First-principles data

Co2Si [Pnma], randomly placed interstitial O atoms, 3.1 per 100 lattice sites, begun with parallel moments by GGA-PBEsol → density 7.74 g/cm³, volume change from the perfect crystal with as many sites (uncertain by 0.5 points or more) 2.6 %